PBEsol run on ZnPb2S3 [Cmcm] finished: minimum optical phonon frequency ω_min at the Γ point (imaginary modes negative) = -151.4 cm^-1
SevenNet-0 (machine-learned potential) run on Sc6SiGeC2 [Fm-3m], +0.8% biaxial strain in the (001) plane finished: minimum optical phonon frequency ω_min at the Γ point (imaginary modes negative) = -102.0 cm^-1
r2SCAN run on Be2FrBO3F2 [R32] finished: minimum optical phonon frequency ω_min at the Γ point (imaginary modes negative) = 62.86 cm^-1, average high-frequency dielectric constant = 2.309, direction-averaged n(0) = 1.520, n_e − n_o = -0.056
PET-OMAD-S (machine-learned potential) run on ZnHgCd2Te4 [Pmm2] finished: minimum optical phonon frequency ω_min at the Γ point (imaginary modes negative) = 22.98 cm^-1
PBEsol run on Au2RbCsTe2Se4 [C2], +1% strain applied along the [100] axis finished: minimum optical phonon frequency ω_min at the Γ point (imaginary modes negative) = 20.53 cm^-1
r²SCAN+D3(BJ) run on ordered VSe1.5Te0.5 [P-6m2] finished: minimum optical phonon frequency ω_min at the Γ point (imaginary modes negative) = 15.79 cm^-1
HISS run on ordered ZnGa0.5Al0.5 [C2/m], pressure: 4 GPa finished: minimum optical phonon frequency ω_min at the Γ point (imaginary modes negative) = 81.40 cm^-1
MACE-MPA-0 (machine-learned potential) run on RuZn2 [P4/mmm] finished: minimum optical phonon frequency ω_min at the Γ point (imaginary modes negative) = 87.33 cm^-1
r2SCAN run on AlAsO4 [F-43m] finished: minimum optical phonon frequency ω_min at the Γ point (imaginary modes negative) = -113.0 cm^-1
SevenNet-l3i5 (machine-learned potential) run on Ag3SO4F [P-43m] finished: minimum optical phonon frequency ω_min at the Γ point (imaginary modes negative) = 37.25 cm^-1
r2SCAN run on NbTaSn2O7 [Cm] finished: minimum optical phonon frequency ω_min at the Γ point (imaginary modes negative) = 52.36 cm^-1, average high-frequency dielectric constant = 5.674, direction-averaged n(0) = 2.382
r2SCAN run on VLiMgO4 [Cmcm], pressure: 10 GPa finished: minimum optical phonon frequency ω_min at the Γ point (imaginary modes negative) = 109.6 cm^-1
HSE06+D3(BJ) run on AgBa4As [P2/m] finished: minimum optical phonon frequency ω_min at the Γ point (imaginary modes negative) = 27.99 cm^-1
HSE12 run on TaSr2O4 [I4/mmm], pressure: 2 GPa finished: minimum optical phonon frequency ω_min at the Γ point (imaginary modes negative) = 94.94 cm^-1
MACE-MPA-0 (machine-learned potential) run on Cr4NbHf [F-43m] finished: minimum optical phonon frequency ω_min at the Γ point (imaginary modes negative) = 138.8 cm^-1
PBEsol run on ZnCd3Mg2S6 [P-4m2] finished: minimum optical phonon frequency ω_min at the Γ point (imaginary modes negative) = 39.84 cm^-1, average high-frequency dielectric constant = 5.430, direction-averaged lattice contribution to the thermal conductivity at 300 K = 9.378 W m-1 K-1, κ_ph(300 K) perpendicular to the c axis = 10.47 W m-1 K-1, c-axis lattice thermal conductivity at 300 K = 7.204 W m-1 K-1, mean phonon thermal conductivity κ_ph at 300 K, excluding phonon-isotope scattering = 9.676 W m-1 K-1
r2SCAN run on ordered Si0.5Ge0.5 [P3m1], under biaxial strain of +4.5% in the (0001) plane finished: minimum optical phonon frequency ω_min at the Γ point (imaginary modes negative) = 61.02 cm^-1
PBE0 run on Ba2HgTe2F2 [P-4m2] finished: minimum optical phonon frequency ω_min at the Γ point (imaginary modes negative) = 39.08 cm^-1
r2SCAN run on PbSn4GeSi2 [Cm] finished: minimum optical phonon frequency ω_min at the Γ point (imaginary modes negative) = 23.90 cm^-1
PET-OMat-S (machine-learned potential) run on MgSbSe2Br [C2/m] finished: minimum optical phonon frequency ω_min at the Γ point (imaginary modes negative) = 41.68 cm^-1, direction-averaged lattice contribution to the thermal conductivity at 300 K = 1.165 W m-1 K-1, mean phonon thermal conductivity κ_ph at 300 K, excluding phonon-isotope scattering = 1.173 W m-1 K-1
PET-OMat-S (machine-learned potential) run on WAs2 [C2/m], +1% strain applied along the [010] axis finished: minimum optical phonon frequency ω_min at the Γ point (imaginary modes negative) = 121.5 cm^-1
PBEsol run on SrMgCu2Si2 [P-3m1] finished: minimum optical phonon frequency ω_min at the Γ point (imaginary modes negative) = 102.9 cm^-1, basal-plane resistivity due to electron-phonon scattering at 300 K = 14.00 μΩ-cm, ρ_ph(300 K) along c = 24.74 μΩ-cm, λ_ep = 0.341, conduction-electron mean free path at 300 K = 9.562 nm
SevenNet-0 (machine-learned potential) run on BaRuNiGe2 [I-4m2] (remark: doubtful: it relaxed to a cell whose proportions differ from the given one's by over 8%) finished: minimum optical phonon frequency ω_min at the Γ point (imaginary modes negative) = 74.90 cm^-1
SevenNet-l3i5 (machine-learned potential) run on LiO8 [F222] finished: minimum optical phonon frequency ω_min at the Γ point (imaginary modes negative) = -167.5 cm^-1
HSE06 run on GaCdCaSr [F-43m] finished: minimum optical phonon frequency ω_min at the Γ point (imaginary modes negative) = 61.50 cm^-1
PET-MAD-S 1.6+D3(BJ) (machine-learned potential) run on SeS [P1], +3% biaxial strain in the (010) plane (remark: doubtful: it relaxed to a cell whose proportions differ from the given one's by over 8%) finished: minimum optical phonon frequency ω_min at the Γ point (imaginary modes negative) = 55.33 cm^-1
r2SCAN run on PdRbKO2 [C2/m] finished: minimum optical phonon frequency ω_min at the Γ point (imaginary modes negative) = 76.63 cm^-1
r2SCAN run on Sc2N [P-3m1] finished: minimum optical phonon frequency ω_min at the Γ point (imaginary modes negative) = 206.9 cm^-1
LDA run on LaCu2Sn3 [P6/mmm] finished: minimum optical phonon frequency ω_min at the Γ point (imaginary modes negative) = -35.32 cm^-1
PBEsol run on AlGaB2N4 [Amm2] finished: minimum optical phonon frequency ω_min at the Γ point (imaginary modes negative) = 196.6 cm^-1, average high-frequency dielectric constant = 5.173, direction-averaged n(0) = 2.274
r2SCAN run on AgRbO2 [C2/c] finished: minimum optical phonon frequency ω_min at the Γ point (imaginary modes negative) = 67.19 cm^-1, average high-frequency dielectric constant = 3.647, direction-averaged n(0) = 1.910
HSE06 run on IrMn2B2 [Cmmm] finished: minimum optical phonon frequency ω_min at the Γ point (imaginary modes negative) = 167.5 cm^-1